According to LDA, Si substituting for As (site 1 of 3) in Al5NAs3Sb in Cm (1 in 18) (remark: doubtful: it includes the strain energy of another functional's geometry) has an energy of substitution of 1.62 eV.
According to GGA-PBEsol, a Si dopant on a Cu site (SiCu) (next to 4 Al and 4 Cu) in beta1-Cu₃Al in Fm3̄m (1 out of 24) has an energy of substitution of 0.63 eV.
At the r2SCAN+rVV10 level, an Ag dopant on a Pd site (AgPd) in tetragonal Hf₂PdCu₂ in P4/mbm (1 out of 6) shows an energy of substitution of 1.11 eV.
According to BEEF-vdW, Pd substituting for Ta in Ta2Si in I4/mcm (1 in 16) (remark: doubtful: it includes the strain energy of another functional's geometry) has an energy of substitution of 0.78 eV.
At the r²SCAN level, Fe substituting for W (site 1 of 2) in NbW3Se8 in Imm2 (1 in 6) (remark: doubtful: it includes the strain energy of another functional's geometry) shows an energy of substitution of 1.30 eV.
According to HSE, Pb substituting for In (site 2 of 3) in Pt3In2 in P63/mmc (1 in 16) has an energy of substitution of 1.03 eV.
According to r2SCAN+rVV10, Te substituting for Se in AgSe2NbO7 in Cmcm (1 in 8) (remark: doubtful: it includes the strain energy of another functional's geometry) has an energy of substitution of -0.82 eV.
According to r2SCAN+D3(BJ), P substituting for Se (next to 2 Ca and 4 La) in CaLa3Se4 in Cmmm (1 in 16) (remark: doubtful: it includes the strain energy of another functional's geometry) has an energy of substitution of 0.65 eV.
According to GGA-PBEsol, Cs substituting for Ra (5-fold site) in Ra2CaBi2 in Cc (1 in 12) has an energy of substitution of 1.50 eV.
According to r²SCAN, a Ta dopant on a Sc site (TaSc) (next to 7 Ga) in orthorhombic Sc₄PdGa₃ in Pmm2 (1 out of 16) has an energy of substitution of 1.41 eV.
According to r2SCAN+rVV10, a Sc dopant on a Pb site (ScPb) in triclinic NaAuPbTe₂ in P1̄ (1 out of 6) has an energy of substitution of -1.38 eV.
According to MS-PBEl, a Se dopant on a P site (SeP) (site 1 of 3) in monoclinic In₃Ga₂P₅ in C2 (1 out of 15) (remark: doubtful: it includes the strain energy of another functional's geometry) has an energy of substitution of 0.71 eV.
According to r²SCAN, a Mg dopant on an In site (MgIn) (site 5 of 7) in monoclinic In₇P₆Sb in Cm (1 out of 21) has an energy of substitution of -0.34 eV.
At the HSE level, a Se dopant on a S site (SeS) in monoclinic ZrPS in C2/m (1 out of 10) (remark: doubtful: it includes the strain energy of another functional's geometry) shows an energy of substitution of 0.50 eV.
According to r2SCAN+SOC, a Sn dopant on an Al site (SnAl) (next to 4 P) in monoclinic Ga₃Al₂P₄Sb in Cm (1 out of 6) has an energy of substitution of 2.38 eV.
At the rev-vdW-DF2 level, a La dopant on an Y site (LaY) in tetragonal YAlGe in I4/mmm (1 out of 10) (remark: doubtful: it includes the strain energy of another functional's geometry) shows an energy of substitution of 0.26 eV.